| compound | space group | theory | energy of formation [eV per atom] |
|---|---|---|---|
| PtSn2Nb2S10 | #8 | rVV10 | -0.72 |
| ordered In0.2Ga0.2Al0.6Sb | #44 | r2SCAN | -0.25 |